r2SCAN+D3(BJ) predicts that Al5GaSe6 (Cm) has a mean distance from Ga to its 4 nearest neighbours of 2.485 Å and a mean distance from Al to its 4 nearest neighbours of 2.468 Å.
HSE06 gives Ga6P5As (C2) a mean distance from Ga to its 4 nearest neighbours of 2.382 Å.
r2SCAN gives La2Pd2Al3GaGe2 (C2) a mean distance from Ga to its 4 nearest neighbours of 2.574 Å and a mean distance from Al to its 4 nearest neighbours of 2.545 Å.
PBEsol predicts that ZnAlGaSeTe3 (P1) has a mean distance from Ga to its 4 nearest neighbours of 2.586 Å.